Computed values

We ran PBEsol on intermetallic Fe5Ni3 (R32, #155) and found that its N(E) within ~0.2 eV of EF is 0.982 states/eV per atom, its spin polarization ratio near the Fermi energy is -66.79 %, its G_VRH is 60.29 GPa, its VRH-averaged elastic modulus E is 164.3 GPa, its C11 is 279.2 GPa and its C12 is 143.0 GPa. We ran MACE-MPA-0 (machine-learned potential) on AgCu8 (I4/mmm) and found that its G_VRH is 44.46 GPa, its VRH-averaged elastic modulus E is 119.2 GPa, its C11 is 199.6 GPa, its C12 is 65.37 GPa, its C13 is 110.4 GPa and its C33 is 152.0 GPa. We ran r2SCAN on Cu2MgSnSe4 (I-42m) (remark: doubtful) and found that its mean phonon thermal conductivity κph at a temperature of 300 K is 4.875 W/(m·K), its lattice thermal conductivity perpendicular to the c axis at 300 K is 4.961 W/(m·K), its lattice thermal conductivity in the c direction at 300 K is 4.705 W/(m·K) and its Tr(κL)/3 at 300 K with zero isotopic mass variance is 4.932 W/(m·K). We ran PBEsol on BaZn4Ge2Si (P4/mmm) and found that its D_calc is 6.210 g cm⁻³, its mean nearest-neighbour distance is 2.667 Å, its unit cell dimension a is 4.451 Å, its lattice parameter c is 7.722 Å and its mean Zn-site bond distance (CN = 4) is 2.575 Å. When intermetallic WMoRhAg (Pmmm, #47) is calculated with MACE-MPA-0 (machine-learned potential), the G_VRH is 62.40 GPa, the VRH-averaged elastic modulus E is 172.6 GPa, the Poisson's ratio (Voigt–Reuss–Hill average) is 0.383, the vL (polycrystal) is 5.013 km/s, the transverse wave speed cT in a polycrystalline solid is 2.183 km/s and the θD from the mean sound velocity is 294.1 K. We ran HISS+SOC on K2YBiS4 (potassium yttrium bismuth sulfide) (P2/m, #10) (uniaxially strained by +1.5% along [100]) and found that its calculated lowest direct bandgap is 2.615 eV, its strain-induced change in total energy is 1.462 meV/atom and its axial stress under uniaxial loading (tensile positive) is 1.191 GPa. When HfMo3S5Te3 (P3m1) is calculated with rVV10, the bulk modulus K is 46 GPa. When intermetallic TiAl5 (P6322, #182) is calculated with MS2, the N(E) within ~0.4 eV of EF is 0.616 states/eV per atom, the spin polarization ratio near the Fermi energy is -6.38 % and the largest on-site spin moment is 0.502 μB.